Calculated properties

Task: estimate the HSE06 result for Hf$_2$AlC MAX phase.
Answer: elastic constant C$_{33}$ 275.7 GPa, elastic constant C$_{44}$ 112.1 GPa, Poisson's ratio ν$_H$ in the Hill approximation 0.179, polycrystalline longitudinal elastic wave velocity v$_l$ 5.516 km s⁻¹, transverse sound velocity v$_t$ of the polycrystalline aggregate 3.448 km s⁻¹ and Debye temperature Θ$_D$ from the average sound velocity 443.1 K